Simulation summary

When Cu1 Hf4 P1 in P4/mcc is calculated with HSE (remark: doubtful: it includes the strain energy of another functional's geometry), the formation enthalpy is -0.54 eV per atom.

We ran r²SCAN0 on Pb6 S5 Se1 in P-62m and found that its cell volume per atom is 27.1 Å³ per atom.

When the point defect Hg_{Zn} in Ag1 Mg1 Se4 Zn2 in I-42m (1 in 8) is calculated with r²SCAN, the electronic DOS in a window of about ±0.4 eV centered on the Fermi energy is 0.522 states/eV per atom.

When a (10-10) thin film of Pd1 Se2 Zr6 (about 13 Å thick (on the ordered crystal's own axes), with Sn for the outermost Zr) is calculated with HISS (remark: doubtful: this k-mesh is coarse for a metal), the electron work function is 4.44 eV.